Calculated properties

According to PBEsol, VHg2 (I4/mmm) has an enthalpy of formation of 0.26 eV atom⁻¹.

According to PET-OMat-S (machine-learned potential), Ru4CoNi3 (Imm2) has a lowest q = 0 optical phonon frequency ν_opt (minus sign if imaginary) of 110.3 cm^-1.

According to HSE06, Fe5Ni2Pt (I4/mmm, No. 139) has an enthalpy of formation of -0.25 eV atom⁻¹.

Experiment gives unstrained AlMn (τ (L1_0), P4/mmm) a density of 5.2 g/cm³. At the r2SCAN level, AlMn (Pm-3m, No. 221) ((110) biaxial strain, ε = -0.5%) shows a ρ of 4.949 g cm⁻³, an average nearest-neighbor distance ⟨dNN⟩ of 2.607 angstrom, a shortest Mn–neighbor distance in the first coordination shell of 2.607 angstrom, a maximum first-shell bond length around manganese of 2.620 angstrom and a strain perpendicular to the (110) plane of 0.202 %.

According to rVV10, C16H4Cl4N4 (P-1, No. 2) (at 0.5 GPa) (remark: doubtful) has a conduction-band effective mass of 2.75 m0.

At the PBEsol level, AlPu3 (P4mm, No. 99) shows a mean atomic volume of 19.5 Å^3/atom.

At the PBEsol level, ZrVMo2N4 (P2/m) (P2/m order with 22% unlike pairs) shows a DOS near EF (about ±0.4 eV) of 0.394 states/eV per atom and a total energy minus that of the P2/m configuration in which 44% of pairs are unlike of 9.124 meV/atom.

When Cu2Te (phase not stated) is measured, the formation enthalpy is -10 kcal/mol (298 K). At the PET-MAD-S 1.6 (machine-learned potential) level, Cu2Te (P4/nmm, No. 129) (remark: doubtful: it includes the strain energy of another functional's geometry) shows an enthalpy of formation of 0.05 eV atom⁻¹.